DFT results

We ran DD-r2SCAN on N at an interstitial site in α-quartz silica (P3$_2$21) (total magnetic moment 0 μB for q = -1 and 1 μB for q = -2, metastable configuration at q = -1) (remark: a lower electronic state was found; one charge is never the lowest (negative U); one vibration describes it poorly; such values missed their lab check) and found that its S (q = -1, from the q = -2 geometry) is 120, its effective vibrational energy ħΩ of the charge -1 state along the -1/-2 configuration coordinate is 25 meV, its effective vibrational energy ħΩ of the charge -2 state along the -1/-2 configuration coordinate is 37 meV and its full width at half maximum of the emission band at 0 K for hole capture at charge -2 is 0.73 eV.

We ran DD-r2SCAN on B incorporated on the Si sublattice complexed with H at an interstitial site in β-silicon nitride (P6$_3$/m) (total magnetic moment 0 μB for q = 0 and 1 μB for q = -1, metastable configuration at q = 0) (remark: a lower electronic state was found; one charge is never the lowest (negative U); one vibration describes it poorly; from an extrapolated curve; such values missed their lab check) and found that its S (q = -1, from the q = 0 geometry) is 38.

When Ni on Hf's site in monoclinic HfO2 (P21/c) (net spin 2 μB at charge -2 and 1 μB at charge -3) is calculated with HISS (remark: a lower electronic state was found; one vibration describes it poorly; such values missed their lab check), the S (q = -2, from the q = -3 geometry) is 58, the effective vibrational energy ħΩ of the charge -2 state along the -2/-3 configuration coordinate is 25 meV, the S (q = -3, from the q = -2 geometry) is 70 and the effective vibrational energy ħΩ of the charge -3 state along the -2/-3 configuration coordinate is 18 meV.